DFT results

HSE06-D3(BJ)//r2SCAN+rVV10 with a ωB97M-V cluster correction gives the reaction NH3(g) → NH2* + H* (dissociative adsorption) at the two atoms of one dimer (bare Ge and bare Ge) on otherwise H-covered Ge(001)-2×1 (2.56 nm² cell) (remark: not checked against measurements) an energy of adsorption before reaction, with negative values for bound states of -1.17 eV and an energy of reaction, from isolated reactants to product of -1.20 eV.

r2SCAN+rVV10 predicts that the reaction As-Se + H2O → As-OH + H-Se of one molecule with one As-Se bond in amorphous As₂Se₃ network (at one 2.4 Å bond picked as typical, with the attacked As bonded to 3 Se, and the leaving Se to 1 Se and 1 As at an angle of 97° to the bond) (remark: a learned potential made the glass) has a ZPE(pre-reaction complex) − ZPE(free molecule) − ZPE(empty glass) of 0.06 eV, a zero-point energy (ZPE) contribution to the transition state energy, referenced to the isolated molecule and the empty glass of -0.06 eV and a ΔZPE of reaction (vs. free molecule + bare glass) of -0.01 eV.

r2SCAN+rVV10//rev-vdW-DF2 gives the reaction TiBr4* + Al* → TiBr3* + AlBr* on Al-terminated γ-TiAl(110) (remark: this method puts whole depositions too far uphill; the energy of spin polarization is rev-vdW-DF2's; the slab's lower magnetic state isn't used) a ΔE_rxn (species adsorbed separately) of -0.61 eV.

scalar-relativistic CCSD(T) gives the isolated neutral Na–V diatomic system (lowest electronic state found, classical scattering, repulsive part of the potential, vs. center-of-mass energy) (remark: not checked against measurements; less sure, as one determinant describes the pair poorly) a MTCS at 100 eV of 2.86 Å², a MTCS at 300 eV of 1.49 Å², a MTCS at 1000 eV of 0.689 Å² and a MTCS at 3000 eV of 0.306 Å².

rev-vdW-DF2 gives *CH₃C(O)₂CHC(CH₃)O + *O → *CH₃C(O)₂CHC(CH₂)O + *OH on Mo(110) (remark: this method missed its lab check; the barrier may be too low, as DFT didn't follow the whole path) a barrier height from the separately adsorbed reactants of 1.28 eV.

PBEsol + transition-state theory with r2SCAN vibrations gives Al₃Ni [Pnma] (Al excess of 0.2 at.%) (remark: the same calculation in r2SCAN missed its lab check on diffusion in compounds; leaves out a mechanism that could be faster; a lower path may exist) an activation energy for net-transport (not tracer) diffusion of Al along the a axis at 300 °C of 2.44 eV, a base-10 logarithm of the net-transport diffusion coefficient of aluminum along [100], as distinct from its tracer value, in cm²/s at 100 °C of -33.2, a base-10 logarithm of the net-transport diffusion coefficient of aluminum along [100], as distinct from its tracer value, in cm²/s at 300 °C of -21.8 and a base-10 logarithm of the net-transport diffusion coefficient of aluminum along [100], as distinct from its tracer value, in cm²/s at 400 °C of -18.6.

r2SCAN molecular dynamics predicts that a recoiling As atom in GaAs [F-43m] (144-atom simulation box at 0 K, one trajectory at recoil energy 22.6 eV, 4 bonded Ga neighbours, knock-on along [-0.2 -1 -0.57] at 29° to the direction towards one of them, Ga atom 2.1 Å forward along the recoil axis and 1.2 Å off it) has a potential energy relative to the perfect crystal at 5.76 fs of 1.29 eV, a potential energy relative to the perfect crystal at 8.83 fs of 3.21 eV, a potential energy relative to the perfect crystal at 12.08 fs of 5.95 eV, a potential energy relative to the perfect crystal at 17.65 fs of 8.37 eV, a potential energy relative to the perfect crystal at 26.4 fs of 5.70 eV and a potential energy relative to the perfect crystal at 40.6 fs of 8.37 eV.

r2SCAN+rVV10 gives H2 adsorbed on Si0.5Ge0.5(100), with OH on each dimer's Si and H on its Ge, on alternate sides of the row (coverage 0.82 per nm², intact) (remark: one random arrangement of the alloy) a closest nonbonded contact between adsorbate H and surface O of 2.54 Å and a largest change in d(H–H) from the free to the adsorbed molecule of 0.004 Å.

a collision-limit estimate on r2SCAN-D4//PBE0-D3(BJ) gives the gas-phase reaction PBr3 → PBr2 + Br (remark: not checked against measurements) a log10(k∞,max/s⁻¹) at 200 °C of -10.5, a log10(k∞,max/s⁻¹) at 300 °C of -5.7 and a log10(k∞,max/s⁻¹) at 400 °C of -2.4.

r2SCAN meta-GGA gives a free-standing 1.11 nm thick (0001) film of MoP [P-6m2] (7-atomic-layer slab, Mo termination on both surfaces, ordered F overlayer adsorbed on the upper one at a coverage of 5.5 atoms/nm²) (remark: magnetic here, unlike the bulk, perhaps spuriously) an adsorption height of F relative to the highest film atom of 1.46 Å and a smallest F adatom–Mo nearest-neighbour separation of 2.24 Å.

LC-ωPBE-D3(BJ)/SMD//B3LYP-D4 predicts that the combined attack of HF and H₃O⁺ on a Si(NH₂)₃-NHCH₃ cluster representing SiCN with Si–N bond rupture in aqueous medium (associative mechanism, 3 additional explicit waters, preformed etchant complex at 1 mol/L) (remark: this method missed its lab check; the change with temperature is unreliable; probably overstates the barrier, as another protonated group would leave first; ωB97M-V's Si-N barriers are far below those from measured etch rates) has a log10 of the reaction rate per bond in 1/s from the Eyring equation at 80 °C with the preassociated etchant complex at 1 M of 6.4.

PBEsol ΔSCF on r2SCAN geometries gives interstitial C in α-Al2O3 [R-3c] (charge +4, atom: C with 4 O at 1.37 to 1.43 Å and 2 Al at 2.18 to 2.24 Å, part of the defect) (remark: such values missed their lab check; metastable, as the same atoms form a lower defect; less sure, as charge may have moved towards the hole) a C 1s binding energy minus that of carbon substituting for aluminum in charge state +1 of 2.35 eV.